Cs2 H2 S1 Se1 in No. 6 was studied in AFQMC, where its cohesive energy equals 2.876 eV/atom. As1 F6 Li1 in No. 225 was studied in AFQMC, where its cohesive energy equals 3.800 eV/atom. Within AFQMC, Al2Te2ClBr in Cm is found to have a cohesive energy of 3.461 eV/atom. Within AFQMC, O4 Si1 Sr2 in No. 139 is found to have a cohesive energy of 5.811 eV/atom. ilmenite-type MgSiO3 was studied in AFQMC, where its cohesive energy equals 5.947 eV/atom. Al2CTe in I-42d was studied in AFQMC, where its cohesive energy equals 4.559 eV/atom. Within AFQMC, wurtzite BeO in P63mc is found to have a cohesive energy of 6.193 eV/atom. In the lab, BeO (P63mc) shows a cohesive energy of 6.12 eV per atom (heats of formation). Within AFQMC, B5P2AsSb2 in C2 is found to have a cohesive energy of 4.634 eV/atom. GaSiO3 in P-31m was studied in AFQMC, where its cohesive energy equals 5.690 eV/atom. Within AFQMC, Cu2 Mg1 S2 in No. 164 is found to have a cohesive energy of 3.688 eV/atom. Al3 As5 B2 in No. 44 was studied in AFQMC, where its cohesive energy equals 4.035 eV/atom. Within AFQMC, F6 Hg1 Si1 in No. 148 is found to have a cohesive energy of 4.026 eV/atom. Within AFQMC, BiInSe3 in R3m is found to have a cohesive energy of 3.138 eV/atom. Within AFQMC, ordered Mg0.5Cd0.5S in No. 160 is found to have a cohesive energy of 3.414 eV/atom. K2Sr2AsP in P-4m2 was studied in AFQMC, where its cohesive energy equals 2.754 eV/atom. Within AFQMC, InPS2Se2 in C2 is found to have a cohesive energy of 3.304 eV/atom.